Computed values

RPBE//r2SCAN+rVV10 gives the removal of one surface atom as PtBr2(g) on initially bare Pt(111), after adsorbing 15.0 Br per nm² (0.80 nm² cell) (remark: not checked against measurements; a rebuilt layer, which a real surface needn't reach; an upper bound) a removal energy at the easiest site found, with any ligands taken from the surface of 0.78 eV.
rev-vdW-DF2//r2SCAN+rVV10 gives the removal of one surface atom as CuCl2(g) on initially unpassivated copper (111) surface with chlorine adsorbed to an areal density of 6.1 atoms/nm² (0.66 nm² surface cell) (remark: not checked against measurements; an upper bound) a removal energy at the easiest site found, with any ligands taken from the surface of 4.35 eV.
rev-vdW-DF2//r2SCAN+rVV10 gives the removal of one surface atom as Ru(g) on initially unpassivated ruthenium (10-10) surface with oxygen adsorbed to an areal density of 6.5 atoms/nm² (0.92 nm² surface cell) (remark: not checked against measurements; an upper bound; r2SCAN+rVV10's magnetism here may be an artefact) a removal energy at the easiest site found, with any ligands taken from the surface of 8.36 eV.
rev-vdW-DF2//r2SCAN+rVV10 gives the removal of one surface atom as SiF4(g) on hydroxylated low-quartz SiO₂(0001) with 9.7 × 10^14 cm⁻² geminal silanols, after adsorbing 5.6 × 10^14 cm⁻² HF (1.44 nm² surface cell) (remark: not checked against measurements; an upper bound) a removal energy at the easiest site found, with any ligands taken from the surface of 3.05 eV.
r2SCAN+rVV10 predicts that the removal of one surface atom as Si(g) on bare Si(100), with buckled dimers (p(2×2)) (1.18 nm² cell) (remark: not checked against measurements; an upper bound) has a removal energy at the easiest site found, with any ligands taken from the surface of 6.20 eV.
rev-vdW-DF2//r2SCAN+rVV10 predicts that the removal of one surface atom as TiCl(g) on initially bare TiN(111), ending in Ti, after replacing 6.5 N per nm² by 3 Cl each (0.93 nm² surface cell) (remark: not checked against measurements; a rebuilt layer, which a real surface needn't reach; an upper bound; r2SCAN+rVV10's magnetism here may be an artefact; the slab may be too thin) has a removal energy at the easiest site found, with any ligands taken from the surface of 5.13 eV.
HSE06//r2SCAN+rVV10 gives the removal of one surface atom as AlF3(g) on initially bare AlN(10-10), after replacing 4.3 N per nm² by 3 F each (0.93 nm² cell) (remark: not checked against measurements; a rebuilt layer, which a real surface needn't reach; an upper bound) a removal energy at the easiest site found, with any ligands taken from the surface of 3.35 eV.
r2SCAN+rVV10 gives the removal of one surface atom as AlF3(g) on initially bare Al(100), after adsorbing 18.9 F per nm² (1.27 nm² cell) (remark: not checked against measurements; a rebuilt layer, which a real surface needn't reach; an upper bound) a removal energy at the easiest site found, with any ligands taken from the surface of 2.74 eV.